beta-Si3N4, Hf_Si-Mg_Si complex, charge state -1, C1 symmetry, close to Cs by DFT (r2SCAN) → interatomic distance d_Mg–N from the defect Mg, averaged over 3 adjacent N atoms 1.917 Å, net μ_spin 1 μB